monoclinic Bi2Sr2O7 (#12) by HSE → calculated bandgap energy 2.59 eV